Simulation summary

## Ga2Zn2Ca2Sr in R-3m
HSE06 results
density of states within about 0.2 eV of the Fermi level: 0.289 states/eV per atom

## ZnMn2V(110) in P4/mmm, film 6.2 angstroms in thickness
PBEsol results
remark: doubtful
density of states within about 0.2 eV of the Fermi level: 0.857 states/eV per atom
spin polarisation near the Fermi level: -34.97 %
largest spin moment on one atom: 2.727 μB

## La2Au4Al3Si in P-4m2, Zn substituting for Au (site 1 of 3), 1 in 16
HSE06 results
density of states within about 0.4 eV of the Fermi level: 0.382 states/eV per atom

## Y4SiAs2Se(100) in I-4m2, film 14.3 angstroms in thickness
PBEsol results
density of states within about 0.2 eV of the Fermi level: 0.181 states/eV per atom